Xe (space group Fmmm) by LAK (remark: doubtful: it includes the strain energy of another functional's geometry) => E − E_bcc 14.78 meV/atom